Ba2MnCmO6 (space group Fm-3m, No. 225); r2SCAN+U; net magnetisation: 9 μB per formula unit; magnetization: 0.74 T; Fermi-level spin polarization: 100 %
CmCrPo2O (space group C2/m, No. 12); DFT (r2SCAN); net magnetisation: 0.00 μB per formula unit
CaFeCmO4 (space group Cmc21); r2SCAN+U; net magnetisation: 0.00 μB per formula unit
Ra2CmSbO6 (space group Fm-3m); DFT (r2SCAN); net magnetisation: 0.00 μB per formula unit
Fr2NaCmCl6 (space group Fm-3m, No. 225); r2SCAN+rVV10; net magnetisation: 7 μB per formula unit; magnetization: 0.26 T
Cm6ReO12 (space group R-3); DFT (r2SCAN); net magnetisation: 0.00 μB per formula unit
RhCmO3 (space group Pnma); DFT (r2SCAN); net magnetisation: 0.00 μB per formula unit
Sr2Mn2CmO7 (space group I4mm, No. 107); r2SCAN+U; net magnetisation: 0.00 μB per formula unit; Fermi-level spin polarization: 100 %
Na3CmV2O8 (space group P2_1/c, No. 14); DFT (r2SCAN); net magnetisation: 0.00 μB per formula unit
LiCm2HO3 (space group Immm, No. 71); DFT (r2SCAN); net magnetisation: 0.00 μB per formula unit
Np3CmO8 (space group R-3m); DFT (r2SCAN); net magnetisation: 15 μB per formula unit; magnetization: 1.09 T
TlRa2Cu2CmO7 (space group Pmm2, No. 25); DFT (r2SCAN); net magnetisation: 0.00 μB per formula unit
CsCmNb2O7 (space group Pmc2_1, No. 26); DFT (r2SCAN); net magnetisation: 0.00 μB per formula unit
NaCm(CO3)2 (space group Pmc2_1, No. 26); DFT (r2SCAN); net magnetisation: 0.00 μB per formula unit
NpCm2O6 (space group P-3m1, No. 164); DFT (r2SCAN); net magnetisation: 0.00 μB per formula unit
TlCmS2 (space group R-3m, No. 166); r2SCAN+rVV10; net magnetisation: 0.00 μB per formula unit